Simulation summary

Crystal & Space group & Theory & Result \\
\hline
CuZr$_4$Ge & I422 & DFT-r2SCAN & Im ε$_{inter}$ at ħω = 0.5 eV 79; Im ε$_{inter}$ at ħω = 0.75 eV 51; Im ε$_{inter}$ at ħω = 1 eV 39; Im ε$_{inter}$ at ħω = 1.25 eV 30; Im ε$_{inter}$ at ħω = 1.5 eV 24; Im ε$_{inter}$ at ħω = 2 eV 16 \\
Ni$_2$Ge$_3$ & Pnma & DFT-r2SCAN & Im ε$_{inter}$ at ħω = 0.5 eV 73; Im ε$_{inter}$ at ħω = 0.75 eV 50; Im ε$_{inter}$ at ħω = 1 eV 46; Im ε$_{inter}$ at ħω = 1.25 eV 34; Im ε$_{inter}$ at ħω = 1.5 eV 32; Im ε$_{inter}$ at ħω = 2 eV 25 \\
GaZn$_{11}$Mg & C2/m & DFT-r2SCAN & Im ε$_{inter}$ at ħω = 3 eV 10; Im ε$_{inter}$ at ħω = 5 eV 2.0 \\
Pt$_3$Pd$_3$Mg$_2$ & Pmmm & DFT-r2SCAN & Im ε$_{inter}$ at ħω = 0.5 eV 58; Im ε$_{inter}$ at ħω = 0.75 eV 44; Im ε$_{inter}$ at ħω = 1 eV 36; Im ε$_{inter}$ at ħω = 1.25 eV 28; Im ε$_{inter}$ at ħω = 1.5 eV 23; Im ε$_{inter}$ at ħω = 2 eV 18 \\
InNb$_2$Hf & Imm2 & DFT-r2SCAN & Im ε$_{inter}$ at ħω = 0.5 eV 71; Im ε$_{inter}$ at ħω = 0.75 eV 42; Im ε$_{inter}$ at ħω = 1 eV 38; Im ε$_{inter}$ at ħω = 1.25 eV 34; Im ε$_{inter}$ at ħω = 1.5 eV 35; Im ε$_{inter}$ at ħω = 2 eV 20 \\
Rh$_3$S$_4$ & Fd$\bar{3}$m & DFT-r2SCAN & Im ε$_{inter}$ at ħω = 0.5 eV 71; Im ε$_{inter}$ at ħω = 0.75 eV 22; Im ε$_{inter}$ at ħω = 1 eV 7.4; Im ε$_{inter}$ at ħω = 1.25 eV 4.9; Im ε$_{inter}$ at ħω = 1.5 eV 6.1; Im ε$_{inter}$ at ħω = 2 eV 15 \\
Ir$_{12}$Ca$_2$P$_7$ & P$\bar{3}$ & DFT-r2SCAN & Im ε$_{inter}$ at ħω = 3 eV 19; Im ε$_{inter}$ at ħω = 5 eV 9.9 \\
W$_3$NbTa$_4$ & Pmmm & DFT-r2SCAN & Im ε$_{inter}$ at ħω = 0.5 eV 72; Im ε$_{inter}$ at ħω = 0.75 eV 23; Im ε$_{inter}$ at ħω = 1 eV 15; Im ε$_{inter}$ at ħω = 1.25 eV 15; Im ε$_{inter}$ at ħω = 1.5 eV 18; Im ε$_{inter}$ at ħω = 2 eV 14 \\